Compound	Symmetry	Functional	Result
PaTi$_2$O$_6$	No. 162	DFT-r2SCAN	nearest neighbours (Ti–O) 1.99 Å; nearest neighbours (Pa–O) 2.20 Å
PuPt	No. 63	DFT-r2SCAN	bulk modulus 102 GPa
KNaMn$_2$F$_6$	No. 8	DFT-HSE06	sizes of the largest moments within atomic spheres (Mn) 4.25 μB
Sc$_2$CoAu	No. 123	DFT-r2SCAN	mean interband ε2 from 800 to 2500 nm 21